DFT results

Q: What does LDA give for hexagonal TiWN2 in P-6m2 (P-6m2 atomic arrangement with 25% mixed pairs) (remark: doubtful: it includes the strain energy of another functional's geometry)?
A: The total energy minus that of the P-6m2 configuration in which 8% of pairs are unlike is -177.2 meV/atom.

Task: estimate the LAK result for hexagonal ordered Mo0.5W0.5N in P-6m2 (P-6m2 atomic arrangement with 25% mixed pairs) (remark: doubtful: it includes the strain energy of another functional's geometry).
Answer: total energy minus that of the P-6m2 configuration in which 8% of pairs are unlike -22.21 meV/atom